compound	space group	functional	remark	total-energy difference E − E_Aea2 [meV atom⁻¹]
SO2	No. 141	HSE06+D3(BJ)	doubtful: it includes the strain energy of another functional's geometry	1352